* AlInB₂Sb₄(010) slab in No. 8, 6.1 Å thick film: PBEsol ionization energy 3.98 eV
* TiO₂ (titanium(IV) oxide), thin film exposing the (100) face, with a thickness of about 9 Å: r2SCAN+rVV10 ionization energy 8.09 eV
* GaInS₂ in No. 160, two-dimensional structure, layer count 2: PBEsol+D3 (remark: doubtful) ionization energy 5.69 eV
* zinc blende SiGe(110) slab, 9.8 Å thick hydrogen-passivated film: optB88-vdW ionization energy 4.65 eV
* Zn₂CdMgS₄(11-20) slab in No. 156, 9.8 Å thick film: PBE ionization energy 6.17 eV
* Ruddlesden–Popper TiLaKO₄(100) slab, 3.8 Å thick film: HSE06 ionization energy 6.21 eV
* SnPbSeTe(11-20) slab in No. 160, 4.4 Å thick film: SCAN ionization energy 4.75 eV
* Bi₂ScSbTe₆ in No. 8, two-dimensional structure, 1 monolayer: PBE+D3(BJ) (remark: doubtful) ionization energy 4.97 eV
* In4Ga2Se5S in Cm, sheet, 2 layers: LDA (remark: doubtful) ionization energy 5.67 eV
* Cd₂STe(11-20) slab in No. 160, 4.4 Å thick film: PBE ionization energy 5.70 eV
* Sb3GaSeS3Te2, sheet: HSE06 (remark: doubtful) ionization energy 5.14 eV
* AlN (aluminium nitride) in No. 216, (110) slab, 9.3 Å thick film: RPBE ionization energy 5.52 eV; vs measured: AlN (P63mc): ionisation energy 9.5 eV (air-exposed epitaxial film, unchanged after sputter and anneal, synchrotron ARUPS)
* Pt₃HfS₃Se₅ in No. 6, two-dimensional structure, layer count 2: LDA (remark: doubtful) ionization energy 5.54 eV
* Zn₂SeTe(11-20) slab in No. 156, 4.2 Å thick film: PBE ionization energy 5.79 eV
* ε-indium(II) selenide, two-dimensional structure, layer count 2: PBE+D3(BJ) ionization energy 5.64 eV
* GeSb2Se2Te2, sheet: PBEsol (remark: doubtful) ionization energy 5.80 eV